{"compound": "c-In2O3", "system": "Li-on-In substitution (LiIn), In site (C2), charge +1, total moment 1 μB, without free-carrier scattering", "method": "r2SCAN + T-matrix and Boltzmann transport", "remark": "this method missed its lab check on dopants that give free carriers; the defect's scattering is probably a little low; leaves out scattering by the defect's spin or reorientation; rough, as an atom is too loosely held to be harmonic", "threshold defect concentration (lowering the lattice thermal conductivity at 300 K by 10%) [cm⁻³]": 2.3e+19, "threshold defect concentration (lowering the lattice thermal conductivity at 300 K by 50%) [cm⁻³]": 3.7e+20}
{"compound": "monoclinic ZrO2", "space_group": "P2_1/c, monoclinic", "system": "Ge-Si pair (GeZr–SiZr), charge -1, spin 1/2, about C1 symmetry, nucleus: Si with 4 O at 1.65 to 1.71 Å, part of the defect, 3.95 Å from the atom with the most spin", "method": "HSE06", "remark": "this charge is never the stable one; the isotropic part lacks core polarization", "principal ²⁹Si hyperfine value (smallest in size) [MHz]": -2.30, "principal ²⁹Si hyperfine value (middle in size) [MHz]": -2.91, "principal ²⁹Si hyperfine value (largest in size) [MHz]": -3.03}